Relaxed structures from a DFT study of Mg at the Σ5 (001) twist grain boundary in fcc Ir

They can include metastable forms and reference structures, such as a clean host or a free molecule. Learned potentials proposed many of the starting structures, and made any amorphous part.

A periodic cell (139 Ir and 1 Mg atoms), relaxed in r2SCAN with the first 20 atoms held:
140
Lattice="6.0794 6.0794 0 -6.0794 6.0794 0 -1.2228 -2.4329 27.4378" pbc="T T T"
Ir -0.001 0.001 0.864
Ir -0.001 6.08 0.864
Ir -1.23 2.445 1.172
Ir 1.23 3.635 1.172
Ir -2.444 4.85 1.172
Ir 3.635 4.849 1.172
Ir -3.634 7.31 1.171
Ir 2.445 7.31 1.171
Ir -1.23 8.524 1.172
Ir 1.23 9.714 1.172
Ir -1.815 -0.624 26.271
Ir -0.621 1.839 26.271
Ir -3.026 3.052 26.274
Ir 3.053 3.052 26.274
Ir -5.492 4.243 26.271
Ir 0.587 4.243 26.271
Ir -1.815 5.455 26.271
Ir -0.621 7.919 26.271
Ir -4.259 6.686 26.572
Ir 1.82 6.686 26.572
Ir 0.606 1.812 3.001
Ir -3.039 3.04 3.039
Ir 3.04 3.04 3.039
Ir -0.605 4.266 3.003
Ir -4.265 5.473 3.003
Ir 1.814 5.474 3.002
Ir -1.811 6.685 3.002
Ir 4.267 6.686 3.003
Ir 0.606 7.892 3.002
Ir -0.604 10.347 3.001
Ir 0.001 0.001 4.938
Ir -1.206 2.427 4.944
Ir 1.206 3.643 4.942
Ir -2.427 4.873 4.943
Ir 3.644 4.874 4.941
Ir 0.001 6.08 4.937
Ir -3.642 7.285 4.942
Ir 2.429 7.287 4.944
Ir -1.205 8.517 4.941
Ir 1.208 9.733 4.945
Ir 0.627 1.822 6.865
Ir -3.038 3.04 6.865
Ir 3.041 3.04 6.881
Ir -0.629 4.264 6.854
Ir -4.263 5.449 6.854
Ir 1.823 5.455 6.865
Ir -1.82 6.705 6.865
Ir 4.265 6.71 6.853
Ir 0.632 7.896 6.853
Ir -0.625 10.337 6.866
Ir 0.002 0 8.787
Ir -1.202 2.424 8.784
Ir 1.196 3.646 8.775
Ir -2.423 4.875 8.784
Ir 3.646 4.885 8.775
Ir 0.001 6.08 8.786
Ir -3.644 7.274 8.775
Ir 2.426 7.283 8.784
Ir -1.192 8.512 8.776
Ir 1.205 9.735 8.784
Mg 3.042 3.039 10.626
Ir -1.842 0.586 10.722
Ir 0.603 1.798 10.737
Ir -3.037 3.039 10.675
Ir -0.582 4.237 10.723
Ir -4.234 5.494 10.722
Ir 1.798 5.479 10.736
Ir -1.794 6.681 10.737
Ir 0.587 7.923 10.723
Ir -0.599 10.363 10.737
Ir -1.239 2.428 12.553
Ir 1.245 3.631 12.556
Ir -4.834 3.653 12.553
Ir -2.429 4.836 12.554
Ir 3.631 4.835 12.554
Ir -3.624 7.324 12.556
Ir 2.435 7.323 12.555
Ir -1.238 8.529 12.556
Ir 0.005 -0.001 12.843
Ir 0.004 6.077 12.843
Ir -3.045 3.04 14.604
Ir 3.034 3.04 14.58
Ir -0.604 1.809 14.891
Ir -5.49 4.268 14.889
Ir 0.592 4.276 14.89
Ir -1.812 5.485 14.886
Ir 4.271 5.484 14.885
Ir -4.282 6.676 14.883
Ir 1.802 6.675 14.886
Ir -0.605 7.882 14.892
Ir -2.438 1.224 16.72
Ir 1.225 2.431 16.72
Ir -1.233 3.648 16.716
Ir -3.655 4.853 16.72
Ir 2.427 4.854 16.724
Ir -2.439 7.303 16.723
Ir 1.225 8.509 16.719
Ir -1.233 9.727 16.718
Ir -0.004 0.001 16.755
Ir -0.004 6.081 16.757
Ir -1.84 -0.605 18.657
Ir -0.61 1.832 18.657
Ir -3.046 3.039 18.652
Ir 3.034 3.039 18.651
Ir -5.478 4.246 18.657
Ir 0.602 4.244 18.657
Ir -1.839 5.474 18.658
Ir -4.249 6.684 18.663
Ir 1.829 6.684 18.665
Ir -0.61 7.914 18.657
Ir -0.003 -0.007 20.588
Ir -2.43 1.225 20.579
Ir -4.874 2.422 20.58
Ir 1.205 2.422 20.581
Ir -1.222 3.655 20.573
Ir -3.653 4.863 20.58
Ir 2.427 4.863 20.58
Ir -0.003 6.071 20.587
Ir -2.43 7.304 20.58
Ir -1.222 9.735 20.574
Ir -1.827 -0.598 22.503
Ir -0.615 1.814 22.503
Ir -3.055 3.042 22.497
Ir 3.025 3.043 22.497
Ir -5.464 4.252 22.503
Ir 0.616 4.252 22.503
Ir -1.826 5.481 22.503
Ir -4.258 6.688 22.508
Ir 1.821 6.688 22.507
Ir -0.615 7.894 22.503
Ir 0.007 0.001 24.445
Ir -2.449 1.215 24.442
Ir -4.865 2.423 24.44
Ir 1.214 2.423 24.441
Ir -1.221 3.646 24.4
Ir -3.651 4.873 24.439
Ir 2.428 4.874 24.439
Ir 0.008 6.08 24.445
Ir -2.449 7.294 24.443
Ir -1.221 9.725 24.399

A slab (139 Ir and 1 Mg atoms), relaxed in r2SCAN with the first 20 atoms held:
140
Lattice="6.0794 6.0794 0 -6.0794 6.0794 0 0 0 38.07" pbc="T T F"
Ir -0.622 1.843 17.868
Ir -3.026 3.053 17.868
Ir 3.053 3.053 17.868
Ir 0.588 4.247 17.868
Ir -1.816 5.457 17.868
Ir 4.263 5.458 17.868
Ir -0.622 7.922 17.868
Ir 0.588 10.327 17.868
Ir -4.258 6.689 18.172
Ir 1.821 6.69 18.172
Ir -1.219 3.65 19.899
Ir -1.219 9.73 19.899
Ir 0.013 1.208 20.204
Ir 2.418 2.418 20.204
Ir -4.856 4.882 20.204
Ir 1.223 4.883 20.204
Ir -2.451 6.092 20.204
Ir 3.628 6.093 20.204
Ir 0.013 7.287 20.204
Ir 2.418 8.497 20.204
Ir -0.611 1.827 6.497
Ir -3.042 3.043 6.496
Ir 3.037 3.043 6.497
Ir 0.605 4.257 6.496
Ir -1.827 5.473 6.496
Ir 4.253 5.473 6.496
Ir -4.258 6.69 6.494
Ir 1.821 6.69 6.494
Ir -0.61 7.906 6.496
Ir 0.605 10.336 6.496
Ir -0.003 0.004 8.311
Ir 1.215 2.434 8.312
Ir -1.219 3.65 8.309
Ir -3.652 4.866 8.312
Ir 2.427 4.866 8.312
Ir -0.003 6.084 8.311
Ir -2.435 7.296 8.311
Ir 3.645 7.296 8.311
Ir 1.215 8.513 8.312
Ir -1.219 9.729 8.309
Ir -3.043 3.042 10.25
Ir 3.037 3.042 10.25
Ir 0.605 4.259 10.25
Ir 0.605 10.338 10.25
Ir -0.611 1.826 10.25
Ir -1.827 5.474 10.25
Ir 4.253 5.474 10.25
Ir -4.258 6.69 10.256
Ir 1.821 6.69 10.256
Ir -0.611 7.905 10.25
Ir 1.206 2.433 12.18
Ir -1.219 3.65 12.173
Ir -3.644 4.867 12.18
Ir 2.435 4.867 12.18
Ir -0.001 6.075 12.18
Ir -2.436 7.305 12.18
Ir 3.643 7.305 12.18
Ir 1.206 8.513 12.18
Ir -1.219 9.729 12.172
Ir -0.001 12.154 12.18
Ir -0.613 1.816 14.096
Ir 3.026 3.045 14.096
Ir 0.616 4.255 14.096
Ir -1.825 5.484 14.096
Ir 4.255 5.484 14.096
Ir -4.259 6.69 14.101
Ir 1.821 6.69 14.101
Ir -0.613 7.896 14.097
Ir 3.026 9.125 14.096
Ir 0.616 10.334 14.096
Ir 1.214 2.424 16.035
Ir -1.219 3.65 15.995
Ir -3.652 4.877 16.036
Ir 2.427 4.877 16.036
Ir -6.071 6.083 16.037
Ir 0.008 6.083 16.036
Ir -2.446 7.297 16.037
Ir 3.633 7.297 16.036
Ir 1.214 8.503 16.036
Ir -1.219 9.73 15.995
Ir -1.827 1.839 22.035
Ir 0.593 3.041 22.036
Ir -3.031 4.259 22.037
Ir 3.046 4.257 22.035
Ir -0.612 5.461 22.036
Ir -1.824 7.917 22.036
Ir 0.595 9.123 22.035
Ir -0.614 11.543 22.036
Ir -4.259 6.69 22.073
Ir 1.821 6.69 22.073
Ir -0.016 1.215 23.974
Ir 2.426 2.443 23.975
Ir -1.219 3.65 23.971
Ir 1.216 4.853 23.974
Ir -2.422 6.086 23.974
Ir 3.652 6.085 23.976
Ir -0.011 7.294 23.976
Ir 2.426 8.527 23.974
Ir -1.219 9.73 23.967
Ir 1.215 10.937 23.975
Ir 0.6 3.024 25.895
Ir -3.038 4.277 25.895
Ir 3.038 4.262 25.892
Ir -0.593 5.469 25.896
Ir 5.473 5.473 25.892
Ir -4.259 6.69 25.895
Ir 1.821 6.69 25.895
Ir -1.832 7.907 25.892
Ir 4.234 7.911 25.896
Ir 0.604 9.118 25.892
Ir -0.001 1.218 27.815
Ir 2.437 2.436 27.819
Ir -1.219 3.65 27.815
Ir 1.213 4.868 27.814
Ir -2.437 6.083 27.815
Ir 3.647 6.074 27.82
Ir -0.006 7.306 27.82
Ir 2.429 8.512 27.814
Ir -1.219 9.73 27.829
Ir 1.204 10.944 27.819
Ir 0.604 3.032 29.735
Ir -3.042 4.268 29.735
Ir -0.601 5.474 29.738
Ir -4.259 6.69 29.737
Ir 1.821 6.69 29.735
Ir 4.243 7.906 29.738
Ir 3.064 4.24 29.778
Ir -1.809 7.935 29.779
Ir 0.577 9.14 29.778
Ir -0.629 11.525 29.779
Ir -0.027 1.199 31.559
Ir 2.369 2.408 31.569
Ir -1.219 3.65 31.55
Ir 1.234 4.842 31.561
Ir -4.808 4.893 31.568
Ir -2.411 6.101 31.56
Ir 3.617 6.139 31.568
Ir 0.024 7.241 31.568
Ir 2.408 8.538 31.561
Mg -1.219 9.729 32.005

A slab (140 Ir and 1 Mg atoms), relaxed in r2SCAN with the first 20 atoms held:
141
Lattice="6.0794 6.0794 0 -6.0794 6.0794 0 0 0 38.07" pbc="T T F"
Ir -0.622 1.843 17.868
Ir -3.026 3.053 17.868
Ir 3.053 3.053 17.868
Ir 0.588 4.247 17.868
Ir -1.816 5.457 17.868
Ir 4.263 5.458 17.868
Ir -0.622 7.922 17.868
Ir 0.588 10.327 17.868
Ir -4.258 6.689 18.172
Ir 1.821 6.69 18.172
Ir -1.219 3.65 19.899
Ir -1.219 9.73 19.899
Ir 0.013 1.208 20.204
Ir 2.418 2.418 20.204
Ir -4.856 4.882 20.204
Ir 1.223 4.883 20.204
Ir -2.451 6.092 20.204
Ir 3.628 6.093 20.204
Ir 0.013 7.287 20.204
Ir 2.418 8.497 20.204
Ir -0.619 1.828 6.494
Ir 3.029 3.045 6.494
Ir 0.597 4.258 6.494
Ir -1.835 5.475 6.494
Ir 4.244 5.475 6.494
Ir -4.267 6.691 6.492
Ir 1.813 6.691 6.492
Ir -0.619 7.908 6.494
Ir 3.029 9.124 6.494
Ir 0.597 10.338 6.494
Ir 1.207 2.435 8.309
Ir -1.227 3.651 8.307
Ir -3.66 4.868 8.309
Ir 2.419 4.868 8.309
Ir -0.011 6.085 8.308
Ir 6.069 6.085 8.308
Ir -2.443 7.297 8.308
Ir 3.637 7.297 8.308
Ir 1.207 8.515 8.309
Ir -1.227 9.731 8.307
Ir -0.618 1.827 10.248
Ir 3.03 3.043 10.248
Ir 0.598 4.26 10.248
Ir -1.834 5.476 10.248
Ir 4.246 5.476 10.248
Ir -0.618 7.906 10.248
Ir 3.03 9.122 10.248
Ir 0.598 10.339 10.248
Ir -4.265 6.691 10.254
Ir 1.814 6.691 10.254
Ir 1.201 2.434 12.178
Ir -1.224 3.651 12.171
Ir -3.649 4.868 12.178
Ir 2.43 4.868 12.178
Ir -0.007 6.075 12.178
Ir 6.073 6.076 12.178
Ir -2.442 7.306 12.178
Ir 3.638 7.306 12.178
Ir 1.201 8.513 12.178
Ir -1.224 9.73 12.171
Ir -0.617 1.817 14.095
Ir 3.022 3.046 14.095
Ir 0.612 4.256 14.095
Ir -1.829 5.484 14.095
Ir 4.251 5.484 14.095
Ir -4.262 6.69 14.1
Ir 1.817 6.69 14.1
Ir -0.617 7.896 14.095
Ir 3.022 9.125 14.095
Ir 0.612 10.335 14.095
Ir 1.212 2.424 16.035
Ir -1.221 3.651 15.994
Ir -3.654 4.877 16.035
Ir 2.426 4.877 16.035
Ir -6.073 6.083 16.035
Ir 0.006 6.083 16.035
Ir -2.448 7.297 16.036
Ir 3.631 7.297 16.036
Ir 1.212 8.504 16.035
Ir -1.221 9.73 15.995
Ir -1.826 1.839 22.036
Ir 0.594 3.042 22.037
Ir -3.034 4.258 22.037
Ir 3.045 4.258 22.038
Ir -0.613 5.461 22.035
Ir -1.825 7.918 22.035
Ir 0.593 9.123 22.036
Ir -0.614 11.542 22.036
Ir -4.258 6.69 22.077
Ir 1.819 6.69 22.076
Ir -0.015 1.216 23.977
Ir 2.426 2.445 23.977
Ir -1.221 3.649 23.971
Ir 1.214 4.856 23.977
Ir -2.424 6.085 23.975
Ir 3.653 6.085 23.977
Ir -0.015 7.295 23.977
Ir 2.423 8.524 23.975
Ir -1.22 9.73 23.972
Ir 1.214 10.937 23.975
Ir 0.603 3.035 25.892
Ir -3.043 4.266 25.888
Ir 3.036 4.266 25.894
Ir -0.604 5.471 25.893
Ir 5.473 5.474 25.892
Ir -4.259 6.691 25.901
Ir 1.819 6.689 25.901
Ir -1.836 7.908 25.893
Ir 4.242 7.906 25.892
Ir 0.6 9.116 25.893
Ir -0.006 1.219 27.818
Ir 2.427 2.436 27.827
Ir -1.22 3.654 27.808
Ir 1.211 4.865 27.826
Ir -2.441 6.082 27.814
Ir 3.643 6.081 27.827
Ir -0.006 7.298 27.817
Ir 2.432 8.514 27.814
Ir -1.222 9.73 27.82
Ir 1.209 10.941 27.814
Ir -1.822 1.835 29.753
Ir 0.603 3.044 29.769
Ir -3.045 4.257 29.757
Ir 3.035 4.256 29.778
Ir -0.624 5.479 29.754
Ir 5.463 5.474 29.769
Ir -4.266 6.681 29.755
Ir 1.817 6.69 29.771
Ir -1.827 7.907 29.77
Ir 0.61 9.118 29.753
Ir -0.005 1.218 31.58
Ir -1.23 3.65 31.578
Ir -4.86 4.868 31.576
Ir 1.19 4.873 31.592
Ir -2.438 6.075 31.577
Ir 3.648 6.103 31.592
Ir -0.005 7.297 31.58
Ir -3.662 8.495 31.593
Ir 2.425 8.522 31.577
Ir -1.2 9.723 31.594
Mg 3.034 4.259 33.426

A slab (139 Ir and 1 Mg atoms), relaxed in r2SCAN with the first 20 atoms held:
140
Lattice="6.0794 6.0794 0 -6.0794 6.0794 0 0 0 38.07" pbc="T T F"
Ir -0.622 1.843 17.868
Ir -3.026 3.053 17.868
Ir 3.053 3.053 17.868
Ir 0.588 4.247 17.868
Ir -1.816 5.457 17.868
Ir 4.263 5.458 17.868
Ir -0.622 7.922 17.868
Ir 0.588 10.327 17.868
Ir -4.258 6.689 18.172
Ir 1.821 6.69 18.172
Ir -1.219 3.65 19.899
Ir -1.219 9.73 19.899
Ir 0.013 1.208 20.204
Ir 2.418 2.418 20.204
Ir -4.856 4.882 20.204
Ir 1.223 4.883 20.204
Ir -2.451 6.092 20.204
Ir 3.628 6.093 20.204
Ir 0.013 7.287 20.204
Ir 2.418 8.497 20.204
Ir -0.611 1.827 6.496
Ir -3.043 3.043 6.496
Ir 3.036 3.043 6.496
Ir 0.605 4.257 6.496
Ir -1.828 5.473 6.496
Ir 4.252 5.473 6.496
Ir -4.259 6.69 6.494
Ir 1.82 6.69 6.494
Ir -0.611 7.906 6.496
Ir 0.605 10.336 6.496
Ir -0.003 0.004 8.31
Ir 1.214 2.434 8.311
Ir -1.219 3.65 8.309
Ir -3.653 4.866 8.311
Ir 2.426 4.866 8.311
Ir -0.003 6.084 8.31
Ir -2.435 7.296 8.31
Ir 3.644 7.296 8.31
Ir 1.214 8.513 8.311
Ir -1.219 9.73 8.309
Ir -0.611 1.826 10.25
Ir 3.037 3.042 10.249
Ir 0.605 4.259 10.249
Ir -1.827 5.474 10.25
Ir 4.252 5.474 10.25
Ir -0.611 7.905 10.25
Ir 3.036 9.121 10.249
Ir 0.604 10.338 10.249
Ir -4.259 6.69 10.255
Ir 1.82 6.69 10.256
Ir 1.206 2.433 12.18
Ir -1.219 3.65 12.172
Ir -3.644 4.867 12.18
Ir 2.435 4.867 12.18
Ir -0.002 6.075 12.18
Ir -2.437 7.305 12.18
Ir 3.643 7.305 12.18
Ir 1.206 8.513 12.18
Ir -1.219 9.73 12.172
Ir -0.002 12.154 12.18
Ir -0.614 1.817 14.096
Ir 3.025 3.045 14.096
Ir 0.616 4.255 14.096
Ir -1.825 5.484 14.096
Ir 4.254 5.484 14.096
Ir -4.259 6.69 14.101
Ir 1.82 6.69 14.1
Ir -0.613 7.896 14.096
Ir 3.025 9.125 14.096
Ir 0.616 10.334 14.096
Ir 1.214 2.424 16.036
Ir -1.219 3.65 15.995
Ir -3.652 4.876 16.036
Ir 2.427 4.876 16.035
Ir -6.072 6.083 16.036
Ir 0.008 6.083 16.036
Ir -2.446 7.297 16.036
Ir 3.633 7.297 16.036
Ir 1.214 8.503 16.035
Ir -1.219 9.73 15.994
Ir -1.825 1.837 22.036
Ir 0.596 3.043 22.036
Ir -3.034 4.258 22.036
Ir 3.046 4.258 22.036
Ir -0.613 5.463 22.036
Ir -1.825 7.917 22.035
Ir 0.595 9.122 22.036
Ir -0.613 11.542 22.035
Ir -4.259 6.69 22.075
Ir 1.821 6.69 22.075
Ir -0.015 1.215 23.978
Ir 2.425 2.445 23.977
Ir -1.219 3.65 23.969
Ir 1.209 4.859 23.979
Ir -2.424 6.086 23.978
Ir 3.652 6.079 23.98
Ir -0.011 7.3 23.98
Ir 2.432 8.521 23.979
Ir -1.219 9.73 23.969
Ir 1.216 10.935 23.977
Ir 0.605 3.034 25.893
Ir -3.043 4.267 25.893
Ir 3.046 4.275 25.885
Ir -0.595 5.465 25.886
Ir -4.259 6.69 25.916
Ir 1.821 6.69 25.902
Ir -1.836 7.907 25.893
Ir 4.236 7.915 25.886
Ir 0.595 9.105 25.885
Ir -0.602 11.553 25.893
Ir -0.016 1.221 27.808
Ir 2.431 2.446 27.806
Ir -1.219 3.65 27.82
Ir 1.208 4.866 27.825
Ir -2.422 6.08 27.808
Ir 3.644 6.077 27.825
Ir -0.003 7.303 27.825
Ir 2.433 8.514 27.825
Ir -1.219 9.73 27.82
Ir 1.21 10.934 27.806
Mg -4.259 6.69 29.7
Ir -1.794 1.803 29.775
Ir 0.604 3.054 29.759
Ir -3.042 4.246 29.759
Ir 3.013 4.226 29.774
Ir -0.645 5.498 29.775
Ir 5.454 5.474 29.761
Ir 1.821 6.69 29.754
Ir -1.813 7.906 29.761
Ir 0.628 9.154 29.774
Ir 0.044 1.199 31.585
Ir -1.219 3.65 31.575
Ir -4.849 4.912 31.583
Ir 1.192 4.874 31.579
Ir -2.483 6.101 31.585
Ir 3.633 6.062 31.579
Ir 0.008 7.317 31.579
Ir -3.669 8.468 31.583
Ir 2.449 8.506 31.578
Ir -1.219 9.73 31.576

A slab (140 Ir and 1 Mg atoms), relaxed in r2SCAN with the first 20 atoms held:
141
Lattice="6.0794 6.0794 0 -6.0794 6.0794 0 0 0 38.07" pbc="T T F"
Ir -0.622 1.843 17.868
Ir -3.026 3.053 17.868
Ir 3.053 3.053 17.868
Ir 0.588 4.247 17.868
Ir -1.816 5.457 17.868
Ir 4.263 5.458 17.868
Ir -0.622 7.922 17.868
Ir 0.588 10.327 17.868
Ir -4.258 6.689 18.172
Ir 1.821 6.69 18.172
Ir -1.219 3.65 19.899
Ir -1.219 9.73 19.899
Ir 0.013 1.208 20.204
Ir 2.418 2.418 20.204
Ir -4.856 4.882 20.204
Ir 1.223 4.883 20.204
Ir -2.451 6.092 20.204
Ir 3.628 6.093 20.204
Ir 0.013 7.287 20.204
Ir 2.418 8.497 20.204
Ir -1.338 9.649 4.815
Mg 0.798 10.408 6.043
Ir 4.224 5.453 6.418
Ir -0.604 7.89 6.4
Ir -0.581 1.813 6.509
Ir -2.943 3.014 6.506
Ir 2.964 3.072 6.483
Ir 0.595 4.242 6.54
Ir -1.828 5.456 6.511
Ir 1.819 6.7 6.503
Ir -4.228 6.779 6.515
Ir -3.669 4.854 8.291
Ir 2.419 4.886 8.348
Ir -0.012 6.109 8.308
Ir -2.42 7.295 8.335
Ir 3.658 7.275 8.322
Ir 1.2 8.542 8.262
Ir -1.209 9.735 8.323
Ir 0.003 12.124 8.273
Ir 1.224 2.437 8.364
Ir -1.216 3.644 8.358
Ir 4.262 5.468 10.245
Ir -4.263 6.682 10.245
Ir -0.605 7.918 10.244
Ir 0.608 10.335 10.226
Ir -0.635 1.819 10.271
Ir 3.039 3.039 10.26
Ir 0.611 4.246 10.267
Ir -1.817 5.482 10.252
Ir 1.825 6.69 10.258
Ir 3.021 9.129 10.255
Ir 1.215 2.435 12.176
Ir -1.218 3.641 12.167
Ir -3.645 4.861 12.177
Ir 2.433 4.881 12.179
Ir -0.013 6.074 12.173
Ir -2.436 7.304 12.181
Ir 3.638 7.303 12.184
Ir 1.201 8.511 12.18
Ir -1.218 9.733 12.172
Ir 0.003 12.152 12.175
Ir -0.612 1.814 14.097
Ir 3.025 3.049 14.096
Ir 0.614 4.254 14.095
Ir -1.826 5.481 14.096
Ir 4.254 5.485 14.099
Ir -4.256 6.691 14.093
Ir 1.817 6.691 14.1
Ir -0.616 7.895 14.098
Ir 3.024 9.124 14.101
Ir 0.617 10.335 14.099
Ir 1.215 2.425 16.036
Ir -1.217 3.648 15.994
Ir -3.651 4.875 16.036
Ir 2.425 4.879 16.036
Ir -6.068 6.083 16.036
Ir 0.005 6.082 16.036
Ir -2.45 7.296 16.042
Ir 3.634 7.297 16.041
Ir 1.212 8.5 16.037
Ir -1.22 9.731 15.994
Ir -1.826 1.838 22.036
Ir 0.595 3.042 22.036
Ir -3.034 4.258 22.037
Ir 3.046 4.258 22.036
Ir -0.613 5.462 22.036
Ir -1.825 7.918 22.036
Ir 0.594 9.122 22.037
Ir -0.613 11.541 22.036
Ir -4.259 6.69 22.076
Ir 1.82 6.69 22.077
Ir -0.014 1.216 23.976
Ir 2.426 2.445 23.975
Ir -1.219 3.65 23.971
Ir 1.215 4.856 23.976
Ir -2.424 6.085 23.976
Ir 3.655 6.085 23.976
Ir -0.014 7.295 23.976
Ir 2.426 8.524 23.976
Ir -1.219 9.729 23.971
Ir 1.215 10.935 23.975
Ir 0.603 3.035 25.891
Ir -3.042 4.265 25.891
Ir 3.037 4.265 25.891
Ir -0.604 5.473 25.892
Ir -4.259 6.69 25.899
Ir 1.82 6.69 25.9
Ir -1.834 7.907 25.892
Ir 4.245 7.907 25.892
Ir 0.603 9.114 25.891
Ir -0.604 11.552 25.891
Ir -0.004 1.219 27.821
Ir 2.429 2.434 27.821
Ir -1.219 3.65 27.815
Ir 1.212 4.866 27.821
Ir -2.435 6.082 27.822
Ir 3.645 6.082 27.822
Ir -0.004 7.298 27.821
Ir 2.429 8.514 27.821
Ir -1.219 9.73 27.815
Ir 1.212 10.945 27.821
Ir -1.825 1.826 29.76
Ir 0.604 3.044 29.76
Ir -3.043 4.256 29.76
Ir 3.037 4.256 29.76
Ir -0.614 5.474 29.76
Ir 5.466 5.474 29.76
Ir -4.259 6.69 29.762
Ir 1.82 6.69 29.762
Ir -1.825 7.906 29.76
Ir 0.604 9.123 29.76
Ir -0.003 1.218 31.576
Ir 2.428 2.434 31.576
Ir -1.219 3.65 31.578
Ir -4.866 4.866 31.576
Ir 1.213 4.866 31.576
Ir -2.436 6.082 31.576
Ir 3.643 6.082 31.576
Ir -0.003 7.297 31.576
Ir 2.428 8.514 31.576
Ir -1.219 9.729 31.578
